Calculated properties

stibnite Sb₂S₃ (space group Pnma) by G0W0 from r2SCAN -> computed fundamental band gap from G₀W₀ 1.92 eV; vs observed: band gap = 1.72 eV (orthorhombic, 298 K, direct)
GaSiO3 (space group P-31m) by G0W0 from r2SCAN -> computed fundamental band gap from G₀W₀ 6.63 eV